optB88-vdW run on CaIr2SiP (I4mm) finished: enthalpy of formation = -0.91 eV per atom
GGA-PBEsol run on Zr4AlC2P (P-6m2) finished: electrical resistivity at 300 K = 34.2 micro-ohm cm
r²SCAN run on SrBa2As2 (P-3m1), (0001) plane strained biaxially by +1.5%, remaining dimensions unchanged finished: softest optical mode frequency at q = 0 (negative if unstable) = 70.04 cm⁻¹
GGA-PBEsol run on AlInZr2 (I-4m2) finished: enthalpy of formation = -0.36 eV per atom
GGA-PBEsol run on SnAg2BeTe3Se (P1) finished: ω_max(Γ) of the simulation cell = 467.9 cm⁻¹, formation energy referenced to the I-4 phases of BeAg2SnSe4 and BeAg2SnTe4 = 6.284 meV atom⁻¹
rVV10 run on HfVS4 (P-6m2), in the WHfS4 lattice finished: calculated bandgap energy = 0.00 eV
HSE12 run on Al2Zn2Ca (Fmmm) finished: atomic volume = 19.5 Å^3/atom
r2SCAN+rVV10 run on Fe2Ca3O5 (Immm) finished: atomic volume = 12.2 Å^3/atom
HSE run on Sn3HgPb2Se6 (C2/m), -1% strain applied along the [010] axis finished: atomic volume = 28.0 Å^3/atom
GGA-PBEsol run on zinc-blende beryllium telluride finished: atomic volume = 22.1 Å^3/atom
r²SCAN run on Zr4Au (I4/mmm) (remark: doubtful) finished: in-plane Drude plasma frequency = 3.493 eV
PET-OMat-S (machine-learned potential) run on LaKO2 (R3m) (remark: without LO-TO splitting) finished: highest optical phonon frequency at Γ = 398 cm⁻¹
rev-vdW-DF2 run on Z phase (CrTaN), (100) plane strained biaxially by +1%, remaining dimensions unchanged finished: calculated bandgap energy = 0.00 eV
SevenNet-l3i5 (machine-learned potential) run on Au4Cr (C2/m) finished: atomic volume = 17.5 Å^3/atom
HSE run on BaCu2As2 (P4/nmm) finished: atomic volume = 20.0 Å^3/atom
MS-PBEl run on β-Nb2C (P-31m) finished: atomic volume = 14.0 Å^3/atom
r²SCAN run on ZnCuSb (Cmcm), in the CuZnBi lattice finished: DOS within ~0.2 eV of EF = 0.271 states/eV per atom
GLLB-SC run on HgCaBr2 (R-3m) finished: conduction-band effective mass = 0.53 m₀
r2SCAN+D3(BJ) run on Ta3Te2 (I4/mmm) finished: DOS within ~0.4 eV of EF = 0.510 states/eV per atom
GGA-PBEsol run on Ga3BNP3 (Amm2) finished: Voigt–Reuss–Hill shear modulus = 75.47 GPa, aggregate Young's modulus Y (VRH) = 186.2 GPa, Poisson's ratio (Voigt–Reuss–Hill average) = 0.234, theoretical Vickers hardness (Hv, empirical model) = 11.40 GPa, longitudinal acoustic velocity (polycrystalline average) = 7.050 km/s, polycrystalline shear wave velocity = 4.155 km/s
rVV10 run on SnBi2Se5 (P1) finished: Voigt–Reuss–Hill shear modulus = 5.12 GPa, aggregate Young's modulus Y (VRH) = 13.97 GPa, Poisson's ratio (Voigt–Reuss–Hill average) = 0.364
r²SCAN run on CsScS2 (P63/mmc), at 1.5 GPa finished: softest optical mode frequency at q = 0 (negative if unstable) = 51.65 cm⁻¹, mean high-frequency relative permittivity = 5.404, zero-frequency electronic refractive index (directional average) = 2.325, extraordinary minus ordinary refractive index = -0.192
BEEF-vdW run on Sn2ZnBeAs4 (I-4) finished: enthalpy of formation = -0.17 eV per atom
r2SCAN+D3(BJ) run on Zr3S5Te (P3m1), +3% uniaxial strain along [11-20], other dimensions held finished: calculated bandgap energy = 0.00 eV
r²SCAN run on MgIrAgAl (F-43m), on the lattice of MgIrRhAl finished: electrical resistivity at 300 K = 4.1 micro-ohm cm
r²SCAN run on PbSi7C8 (P-4m2) finished: enthalpy of formation = -0.06 eV per atom
optPBE-vdW run on AgZrHf (I4mm) finished: enthalpy of formation = -0.12 eV per atom
WC run on InKCl4 (I-4) finished: calculated bandgap energy = 3.59 eV
r²SCAN run on Au2Ge2BiSb (Pm), uniaxially strained by +1% along [001], zero transverse strain finished: calculated bandgap energy = 0.00 eV
GGA-PBEsol run on Co2Pd3Mg (P-3m1) finished: net magnetization = 0.69 Bohr magnetons per atom
MACE-MPA-0+D3(BJ) (machine-learned potential) run on Ba2TlO3Br (P4/nmm) finished: softest optical mode frequency at q = 0 (negative if unstable) = -69.04 cm⁻¹
HSE run on HgPdHf4 (P4/mmm) (remark: without LO-TO splitting) finished: highest optical phonon frequency at Γ = 164 cm⁻¹